First-principles data

zinc-blende silicon carbide, Mn dopant on a Si site (Mn_Si), charge state +1, 2 unpaired electrons
functional: DFT (r2SCAN)
distance of the manganese atom from its nominal lattice position: 0.00 Å